Simulation summary

crystal & system & theory & remark & apparent barrier (transition state vs. separated reactants) [eV] & energy barrier with respect to the adsorbed state [eV] \\
\hline
amorphous SiO2 with 4.1 OH per nm² & reaction [C2H3O2]* + Ru(tmm)(CO)3 → [C2H3O2]Ru(tmm)(CO)2* + CO (Ru(tmm)(CO)3 = tricarbonyl(trimethylenemethane)ruthenium) at a full inhibitor layer of acetic acid (bound by AcOH + OH* → C2H3O2* + H2O; 3.4 per nm²), less one molecule per cell,, 1.45 nm² cell & optB88-vdW//r2SCAN+rVV10 & not checked against measurements; an unconfirmed saddle; one patch of a glass that a learned potential made; the slab has a lower form & 1.05 & 1.84 \\